First-principles data

## a-SiO2 with an OH site density of 4.1 sites/nm², reaction O-H* + Ru(PhEt)(Et-chd) → O-Ru(PhEt)(Et-chd·H)* (Ru(PhEt)(Et-chd) = (1-ethyl-1,4-cyclohexadiene)(ethylbenzene)ruthenium), lateral cell area 1.45 nm², under 10 Pa of gas
transition-state theory on optB88-vdW//r2SCAN+rVV10 results
remark: r2SCAN+rVV10 missed its lab check on sticking probabilities; a higher saddle may lie on the way; a lower path may exist; an approximate top, which may be no true saddle; one patch of a glass that a learned potential made; the adsorbed and transition states count from slightly different forms of the surface; the slab has a lower form
Arrhenius activation energy at 250 °C, relative to the adsorbed state: 0.39 eV
log10 of the rate constant from the adsorbed state in s⁻¹ at 250 °C: 8.9
log10(r_fwd / s⁻¹) per site at 250 °C, reverse reaction neglected: 4.1